Computed values

Formula; System; Functional; Remark; Result
amorphous gallium-zinc oxide (1:5 Ga:Zn); "O atom (bonded to 1 Ga and 3 Zn; 2.83 Å from the defect) at an O vacancy holding two H (charge 0; as two H on metals; the missing O was bonded to 1 Ga and 3 Zn; nearest metals Ga at 1.6 Å, Zn at 2.1 Å, Zn at 2.2 Å, Zn at 3.0 Å and Zn at 3.5 Å)"; LAK on r2SCAN geometries; "such values missed their lab check; a learned potential made the glass; includes a lasting rearrangement of the glass"; ¹⁷O NMR quadrupolar coupling parameter C_Q 3.06 MHz
amorphous mixed oxide of indium, gallium and zinc in the atomic proportions 2:1:2; "O atom (bonded to 1 In, 1 Ga and 2 Zn; 3.20 Å from the defect) at an O vacancy (charge 0; the missing O was bonded to 2 Ga and 1 Zn; nearest metals Ga at 1.3 Å, Zn at 1.9 Å, Ga at 2.7 Å, Zn at 2.8 Å and In at 3.4 Å)"; r²SCAN; "such values missed their lab check; a learned potential made the glass; includes a lasting rearrangement of the glass; the sign means little, as η is near 1"; "¹⁷O NMR quadrupolar coupling parameter C_Q -2.38 MHz; electric field gradient asymmetry parameter 0.99"
Ga2O3 in the amorphous state; O atom (bonded to 3 Ga at 1.84 to 1.97 Å) (the lower in coupling of 2 such), defect-free, quenched sample 7; r2SCAN with semicore states; "such values missed their lab check; a learned potential made the glass"; ¹⁷O NMR quadrupolar coupling parameter C_Q 5.53 MHz
amorphous In-Ga-Zn oxide (In:Ga:Zn = 2:1:1); "O atom (bonded to 1 In, 1 Ga and 2 Zn; 2.40 Å from the defect) at an O vacancy holding one H (charge -1; as H on metal; the missing O was bonded to 1 In, 1 Ga and 1 Zn; nearest metals Ga at 1.5 Å, In at 1.9 Å, Zn at 2.4 Å, Ga at 3.4 Å and Ga at 3.6 Å)"; LAK on r2SCAN geometries; "such values missed their lab check; a learned potential made the glass; it may ionize in a larger cell; metals trap two of the electrons, and in HSE06 such forms are almost never as stable as charge +1"; ¹⁷O NMR quadrupolar coupling parameter C_Q 3.57 MHz
amorphous mixed oxide of indium, gallium and zinc in the atomic proportions 1:3:6; "O atom (bonded to 3 Zn; 2.77 Å from the defect) at an O vacancy holding one H (charge -1; as H on metal; the missing O was bonded to 1 Ga and 3 Zn; nearest metals Zn at 1.5 Å, Ga at 1.7 Å, Zn at 2.0 Å, Zn at 2.3 Å and Ga at 3.5 Å)"; r²SCAN; "such values missed their lab check; a learned potential made the glass; metals trap two of the electrons, and in HSE06 such forms are almost never as stable as charge +1"; "¹⁷O NMR quadrupolar coupling parameter C_Q 4.48 MHz; electric field gradient asymmetry parameter 0.15"
amorphous gallium-zinc oxide (2:1 Ga:Zn); "O atom (bonded to 2 Ga and 2 Zn; 3.06 Å from the defect) at interstitial H (charge -1; as H on metal; nearest metals Zn at 1.6 Å, Zn at 1.7 Å, Zn at 2.8 Å, Ga at 3.0 Å and Zn at 3.1 Å)"; r²SCAN; "such values missed their lab check; a learned potential made the glass; usually not the lowest form at this charge"; "¹⁷O NMR quadrupolar coupling parameter C_Q -1.49 MHz; electric field gradient asymmetry parameter 0.83"
amorphous mixed oxide of indium, gallium and zinc in the atomic proportions 3:1:1; "O atom (bonded to 3 In; 3.45 Å from the defect) at an O vacancy holding two H (charge 0; as two H on metals; the missing O was bonded to 4 In; nearest metals In at 2.1 Å, In at 2.2 Å, In at 2.4 Å, In at 2.6 Å and In at 3.8 Å)"; HSE06 on r2SCAN geometries; "such values missed their lab check; a learned potential made the glass; the structure isn't a minimum in HSE06"; ¹⁷O NMR quadrupolar coupling parameter C_Q 5.87 MHz
amorphous indium-zinc oxide (1:2 In:Zn); O atom (bonded to 1 In and 3 Zn at 1.94 to 2.22 Å), defect-free, quenched sample 7; LAK on r2SCAN geometries; "such values missed their lab check; a learned potential made the glass"; ¹⁷O NMR quadrupolar coupling parameter C_Q 3.72 MHz